Calculated properties

Crystal & Case & Functional & Remark & Ea,rev (from adsorbed products) [eV] \\
\hline
Si(111), with one H on each top Si atom & etch step (*Si)3Si• + SF4(g) → (*Si)3SiF + SF3(g) (the dangling bond taking F from SF4), 1.15 nm² cell & HSE06-D3(BJ)//r2SCAN+rVV10 with a ωB97M-V cluster correction & r2SCAN+rVV10 missed its lab check on barriers; its electronic state is in doubt; semilocal DFT tends to lower or remove radicals' barriers & 2.13 \\